First-principles data

Au interstitial in a-Al2O3, charge state +1, EF at midgap, averaged over the lowest-energy site of each cell; HSE06 on r2SCAN geometries (remark: not checked against measurements; a learned potential made the glass); dissolution energy with respect to a free Au atom: -0.46 eV
one Sn interstitial in phosphorus-doped silica glass with one P per eight Si, charge state +1, EF at midgap, averaged over the lowest-energy site of each cell; r2SCAN+rVV10 on r2SCAN geometries (remark: not checked against measurements; the glass is a bond-switching model); solution energy relative to bulk Sn: 1.72 eV; dissolution energy with respect to a free Sn atom: -1.66 eV
Li interstitial in a-HfAl2O5, charge state +1, EF at midgap, averaged over the lowest-energy site of each cell; PBEsol on r2SCAN geometries (remark: not checked against measurements; a learned potential made the glass; the glass settled further in some cells); solution energy relative to bulk Li: -2.27 eV; dissolution energy with respect to a free Li atom: -3.95 eV
interstitial Sr in organosilicate glass (SiCOH), CH3/Si = 1/3, charge state +1, EF at midgap, averaged over the lowest-energy site of each cell; PBEsol on r2SCAN geometries (remark: not checked against measurements; the glass is a bond-switching model); solution energy relative to bulk Sr: -0.44 eV; dissolution energy with respect to a free Sr atom: -2.25 eV
orthorhombic TiSi (space group No. 62), P bound to the Ti vacancy, P neighbors: 2 Si + 6 Ti, one Si relocated (Si site → Ti site), incl. vacancy formation energy, μ(P) from P2(g), μ(Ti) from elemental Ti; r2SCAN meta-GGA (remark: not checked against measurements); E_sol (no ZPE): 2.70 eV; heat of solution with zero-point correction: 2.73 eV
Ti2CN (space group I41/amd), Ir on C's site, an ordered alloy; r2SCAN meta-GGA (remark: not checked against measurements); defect formation energy of dissolved Ir, carbon chemical potential from diamond, Ir from its bulk: 6.03 eV
orthorhombic IrSi (space group No. 62), In interstitial; RPBE on r2SCAN geometries (remark: not checked against measurements; it pushes an atom of Ir off its site); solution energy of In relative to bulk In: 2.79 eV
hexagonal VSi2 (space group No. 180), S interstitial, most favorable position, S surrounded by 4 Si and 4 V atoms, with respect to S in gaseous S2; RPBE on rescaled r2SCAN geometries (remark: not checked against measurements); E_sol (no ZPE): 4.83 eV; ZPE-corrected solution energy (ZPE from r2SCAN): 4.88 eV
hexagonal NbSi2 (space group No. 180), O bound to the Nb vacancy, O neighboring 3 Si, incl. Nb vacancy formation, μ_O from O2(g), μ_Nb from pure Nb; r2SCAN+rVV10 on rescaled r2SCAN geometries (remark: not checked against measurements); E_sol (no ZPE): 1.96 eV; ZPE-corrected solution energy (ZPE from r2SCAN): 1.99 eV
TaN (space group P-6m2), interstitial Pt; RPBE on r2SCAN geometries (remark: not checked against measurements; it pushes an atom of N off its site); solution energy of Pt relative to bulk Pt: 11.27 eV
hexagonal Ti2AlC (space group No. 194), Li interstitial; r2SCAN meta-GGA (remark: not checked against measurements; a structure wasn't relaxed in its final electronic state); solution energy of Li relative to bulk Li: 1.12 eV
silicon-rich hydrogenated amorphous silicon nitride (SiN:H) with 13% H (modelled as Si52N56H16), one HF molecule, at one cell's lowest site, centred 1.1 Å from the nearest atom of the undisturbed glass, closest contact H to N 1.57 Å; rev-vdW-DF2 on r2SCAN+rVV10 geometries (remark: not checked against measurements; the glass is a bond-switching model; for the intact gas, which may also react with the glass); solution energy E_sol (gas-phase reference, negative = bound): -0.60 eV
tetragonal IrO2 (space group No. 136), P bound to the O vacancy, P coordination: 3 Ir + 1 O, incl. E_f of the O vacancy, μ_P from P2(g), μ_O from elemental O; PBEsol on rescaled r2SCAN geometries (remark: not checked against measurements); E_sol (no ZPE): 1.67 eV; ZPE-corrected solution energy (ZPE from r2SCAN): 1.74 eV
amorphous LaAlO3, one Kr atom, at one cell's lowest site, centred 2.32 Å from the nearest atom of the undisturbed glass, closest contact Kr to O 2.80 Å; r2SCAN on r2SCAN+rVV10 geometries (remark: not checked against measurements; a learned potential made the glass; the energy may include a settling of the glass); solution energy E_sol (gas-phase reference, negative = bound): 1.23 eV
tetragonal TiAlN2 (space group No. 141), He interstitial, minimum-energy configuration, He dissolved from the elemental gas; PBEsol on rescaled r2SCAN geometries (remark: not checked against measurements); E_sol (no ZPE): 5.03 eV; ZPE-corrected solution energy (ZPE from r2SCAN): 5.19 eV
one additional Rh atom in normal-density a-SiO2 (bond-switching model), charge state +1, EF at midgap, averaged over the lowest-energy site of each cell; DD-PBE0 on r2SCAN geometries (remark: not checked against measurements; the glass is a bond-switching model); dissolution energy with respect to a free Rh atom: -2.11 eV